Calculated properties

* wurtzite AlN (P63mc), interstitial N, charge -2, spin 1/2, about Cs symmetry, nucleus: Al with 5 N at 1.90 to 1.99 Å, 1.9 Å from the atom with the most spin, mean of 2 alike: r²SCAN on HSE06 geometries (remark: this charge is never the stable one) ²⁷Al C_Q 6.92 MHz, Voronoi atomic spin population ρ -0.002 electrons